Simulation summary

When InGa3Sb4 in P-43m is calculated with PBEsol, the volume is 30 Å³ per atom.